Calculated properties

According to rev-vdW-DF2, the elementary step SiH2F* + * → SiH2* + F* on Rh(211) (remark: not checked against measurements; a bond is so stretched that an adsorbate may be little more than its pieces) has a reaction energy (each species adsorbed separately) of 0.47 eV. According to r2SCAN, O at the coincidence interface of Cu(111) with O-terminated α-quartz SiO2(0001) (one solute atom per 0.66 nm², matched at 4:1 surface cells, rotated by 0°, SiO2 strained by 2.8% and 2.8%) (remark: not checked against measurements; an idealized interface, with no sites tried inside the SiO2) has a segregation energy from an interstitial site in bulk Cu (negative if bound) (most stable site) of -1.20 eV. According to LAK on r2SCAN geometries, an O atom (bonded to 1 Ga and 3 Zn; 2.77 Å from the defect) at interstitial H (charge -1; as a hydroxyl; nearest metals Zn at 2.4 Å, Zn at 2.4 Å, Zn at 2.4 Å, Zn at 2.9 Å and Zn at 3.0 Å) in a-InGaZnO4 (remark: such values missed their lab check; a learned potential made the glass; metals trap two of the electrons, and in HSE06 such forms are almost never as stable as charge +1; includes a lasting rearrangement of the glass) has a quadrupole coupling C_Q of ¹⁷O of 2.96 MHz. At the dielectric-dependent range-separated hybrid r2SCAN level, K adatom on freestanding monolayer 1T-PtS2 shows a most stable charge with Fermi level in mid gap of 1 e, a highest stable charge of 1 e and a lowest stable charge of -1 e. At the PBEsol level, ZrO2:Ca (Pca2₁, 3.12% cation-site substitution, 1.56% of O sites vacant for charge balance) ((111) film at 0% biaxial strain, one quasi-random Zr31CaO63 cell, uniform polarization reversal with oxygen crossing the cation planes, through Pbcm) (remark: the same calculation in r2SCAN+rVV10 missed its lab check; real films switch at far lower fields) shows an intrinsic coercive field from the path's steepest slope (forward) of 16.2 MV/cm and an intrinsic coercive field from the path's steepest slope (backward) of 15.0 MV/cm. At the HISS level, V_N near the Al2O3/GaN(0001) interface (6.1 Å into the GaN from interface 2, the N face, (000-1), of GaN against Al2O3, at a site bonded to 4 Ga) (remark: one site in one model; not converged with the cell's size; the same calculation in HSE06 missed its lab check) shows a transition level above valence band of GaN (+3/+1) of 1.15 eV. According to RPBE ΔSCF on r2SCAN+rVV10 geometries, a C atom (bonded to 2 H and 2 C; one of 2 alike) of intact adsorbed 3-hexyne on bare TiN(100) (coverage 0.86 per nm²) (remark: not checked against measurements; a bond of the surface opens; the hole is probably overscreened in this small cell) has a core-level C 1s binding-energy shift (relative to C bonded to 2 H and 2 C in gaseous hexyne, after adding the adsorbate-free surface's work function) of -2.93 eV. According to r2SCAN, an H atom (neighbours In at 1.95 Å (which has 5 O), In at 2.00 Å (5 O), In at 2.29 Å (4 O); nearest O at 2.83 and 2.87 Å) at an O vacancy holding two H (charge 0; as two H on metals; the missing O was bonded to 3 In and 1 Zn; nearest metals In at 2.1 Å, In at 2.1 Å, In at 2.1 Å, In at 3.3 Å and In at 3.8 Å) in amorphous In-Ga-Zn oxide (In:Ga:Zn = 4:1:1) (remark: such values missed their lab check, which had only other elements; a learned potential made the glass; includes a lasting rearrangement of the glass) has a quadrupole coupling C_Q of ²H of 0.041 MHz and a field-gradient asymmetry η of 0.66. According to r2SCAN, Ca on Ga's site next to interstitial H in wurtzite GaN (P63mc) (charge 0, Cs symmetry, local vibrational mode: the 2nd highest of 4, a bend or wag of H across its bond to N) has an isotope shift of the harmonic wavenumber (D in place of the defect's H) of -296.2 cm-1 and a harmonic H/D wavenumber ratio (D in place of the defect's H) of 1.379. According to PBEsol (partly with r2SCAN force constants) + T-matrix and Boltzmann transport, an Au_i center in 3C-silicon carbide (charge +1, no free-carrier scattering, 1e20 defects/cm³) (remark: the same calculation in r2SCAN missed its lab check on dopants that give free carriers; the defect's scattering is probably a little low; from a small supercell, whose images affect the defect strongly) has a reduction of the lattice thermal conductivity at 300 K of 76 % and an added thermal resistivity at 300 K of 6.4 m K/kW. At the harmonic transition-state theory on optB88-vdW//rev-vdW-DF2 level, the splitting of SiCl3CH2CHCH2* into CH2CHCH2* and SiCl3* on the CoSi2(111) surface with silicon as the outermost layer (remark: the same calculation in rev-vdW-DF2 missed its lab check on barriers) shows a log10 of the forward rate constant in s⁻¹ (200 °C) of -1.5, a log10 of the forward rate constant in s⁻¹ (300 °C) of 1.2, a log10 of the forward rate constant in s⁻¹ (400 °C) of 3.1, a log10 of the backward rate constant in s⁻¹ (300 °C, per site at unit coverages) of -4.6 and a log10 of the reaction probability per collision from the gas (300 °C) of -12.1. According to transition-state theory on r2SCAN+rVV10, the reaction O-[C5H15N2Si]* + MoO2Cl2 → O-MoO2Cl* + [C5H15N2Si]Cl at a full inhibitor layer of tris(dimethylamino)(methyl)silane (bound by SiMe(NMe2)3 + H* → SiC5H15N2* + C2H7N; 1.8 per nm²), less one molecule per cell, on a-Al2O3 with an OH site density of 7.2 sites/nm² (1.11 nm² cell, gas at 10 Pa) (remark: not checked against measurements; an unconfirmed saddle; one patch of a glass that a learned potential made; the slab has a lower form; with estimated vibrations) has a log10 of the prefactor of the reaction from the adsorbed state in s⁻¹ (400 °C) of 13.2 and a log10 of the rate constant of the reaction from the adsorbed state in s⁻¹ (400 °C) of 4.5. At the r2SCAN+rVV10 level, H2O adsorbed on a full inhibitor layer of aniline (bound by aniline → C6H6N* + ½ H2; 2.0 per nm²) on clean Co(0001) (1.47 nm² cell) (remark: includes a rearrangement of the surface) shows a change in the cell's dipole moment on adsorption (positive if its positive end points outward) of -0.22 e Å, a change in work function on adsorption of 0.28 eV, a zero-point correction to the adsorption energy of 0.10 eV and a harmonic entropy of adsorption (250 °C, 1 bar) of -133 J/(mol K). At the one-shot HSE06 on r2SCAN+rVV10 orbitals and geometries level, a T-phase (P42/nmc) HfO2 (101) film with 6 layers of metal ions and vacuum on both sides (indexed on a 3.6 × 3.6 × 5.2 Å cell, bare, doped with 2 Dy for Hf and 1 O vacancy per 45 Å² cell, dopants in the second cation layer) (remark: the same calculation in r2SCAN+rVV10 missed its lab check; the doped film is only metastable; the doped film is only metastable with the dopants in the middle) shows a segregation energy from the film's middle (negative if favorable) of -0.504 eV per Dy. At the ωB97M-V//ωB97X-D3(BJ) level, the gas-phase dissociative ionization e⁻ + TaCl4(NEtMe) → TaCl3(NEtMe) + Cl⁺ + 2 e⁻ (remark: not checked against measurements) shows a thermochemical threshold energy at 0 K of 16.69 eV. At the ωB97M-V//ωB97X-D3(BJ) level, gaseous Nb(NMe2)⁺ (cation of: (dimethylamido)niobium) shows a ground-state spin multiplicity of 4.